First-principles data

| Crystal | System | Theory | Remark | Binding energy (positive if bound) relative to interstitial F 6.6 Å into the Si0.5Ge0.5 (Fermi level at the VBM of Si0.5Ge0.5) [eV] | Binding energy (positive if bound) relative to interstitial F 6.6 Å into the Si0.5Ge0.5 (Fermi level at mid-gap of Si0.5Ge0.5) [eV] | Binding energy (positive if bound) relative to interstitial F 6.6 Å into the Si0.5Ge0.5 (Fermi level at the CBM of Si0.5Ge0.5) [eV] |
|---|---|---|---|---|---|---|
| Si dangling bond (backed by two Si and one Ge) with added F near the interface of HfO2/SiO2 on Si0.5Ge0.5(001) strained to Si | 0.6 Å into the Si0.5Ge0.5 from interface 1, the upper (001) face of Si0.5Ge0.5 against SiO2 | DFT-HSE06 | one site in one model; the site was built around H, so may be tight; a lower structure may be missing; not checked against measurements | 2.79 | 3.03 | 2.30 |